Computed values

Compound & Symmetry & Case & Method & Remark & Result \\
\hline
MgScAlO4 & R3m & +1.5% biaxial strain in the (0001) plane, other dimensions held & PBE & - & nearest-neighbor distance averaged over all atoms 1.959 Å; shortest Al–neighbor distance in the first coordination shell 1.867 Å; maximum distance from Al to its first-shell neighbors 1.916 Å \\
orthorhombic Cu$_{3}$Co & Cmmm & - & PBEsol & - & ρ 9.289 g/cc; nearest-neighbor distance averaged over all atoms 2.428 Å; lattice constant a 2.647 Å; b 4.071 Å; c 8.283 Å; average distance from the Co site to its 14 nearest neighbors 2.598 Å \\
cubic indium metal (In) & I$\bar{4}$3d & (001) in-plane biaxial strain of -1% & WC & doubtful: the k-mesh, or the interpolation on it, may be too coarse & N(E) within ~0.2 eV of E$_{F}$ 0.514 states/eV per atom \\
cubic Laves phase LuAl2 & Fd-3m & - & PBEsol & - & mean atomic volume 19 Å3/atom \\
orthorhombic ordered YTa$_{0.5}$Nb$_{0.5}$O$_{4}$ & C222 & under 3 GPa & PET-OMAD-S+D3(BJ) (machine-learned potential) & - & mean atomic volume 14 Å3/atom \\
rhombohedral PbSi$_{6}$C$_{7}$ & R3m & - & PBE & - & N(E) within ~0.4 eV of E$_{F}$ 0.035 states/eV per atom \\
monoclinic CdTlMg$_{10}$ & C2 & - & r2SCAN & - & mean atomic volume 22 Å3/atom \\
EuGe2-type barium silicide & - & (0001) in-plane biaxial strain of -4.5% & PBEsol & - & N(E) within ~0.2 eV of E$_{F}$ 0.290 states/eV per atom; Fermi-surface average of v$_{F}$ 5.575 10⁵ m/s \\